Q: What does PBEsol give for the (10-10) surface of La6RhCo2 [P-31m, no. 162] (12.1 Å thick layer)?
A: The workfunction is 2.9 eV.